Simulation summary

When Hf3RuIn2 [P4/mmm] is calculated with PET-OMAD-S (machine-learned potential), the shear modulus (Hill average) is 42.10 GPa, the Young's modulus (Hill average) is 112.2 GPa, the elastic constant C11 is 193.6 GPa, the elastic constant C12 is 58.22 GPa, the elastic constant C13 is 89.19 GPa and the elastic constant C33 is 148.4 GPa.
When Au3Pd2In [P-6m2] is calculated with DFT-PBEsol, the bulk modulus is 155 GPa.
When CsNaI2 [P4/nmm] is calculated with DFT-PBEsol, the formation energy is -1.51 eV/atom.
When LaHgPO [P4/nmm] is calculated with DD-RSH-CAM, the computed band gap is 1.17 eV.
We ran PET-MAD-S 1.6+D3(BJ) (machine-learned potential) on Ag3NbSe4 [P-43m] and found that its volume is 29.0 Å³/atom.
We ran SOGGA on Hg3Al3S3I2Br [P31m] and found that its volume is 27.4 Å³/atom.
When HfCuAl2 [P4/mmm] is calculated with DFT (r2SCAN), the density of states within about 0.2 eV of the Fermi level is 0.336 states/eV per atom, the mean Fermi velocity is 6.578 10⁵ m/s, the Drude plasma energy (mean over directions) is 5.203 eV, the Drude plasma energy (in the basal plane) is 4.988 eV, the Drude plasma energy (along c) is 5.609 eV and the resistivity times mean free path, ρλ (mean over directions) is 13.84 10⁻¹⁶ Ω m².
We ran PET-OMat-S (machine-learned potential) on Cd2Hg2ZnSe5 [R3m] and found that its elastic constant C44 is 14.40 GPa, its Poisson's ratio (Hill average) is 0.337, its longitudinal speed of sound in a polycrystal is 3.250 km/s, its transverse speed of sound in a polycrystal is 1.612 km/s and its elastic Debye temperature is 175.3 K.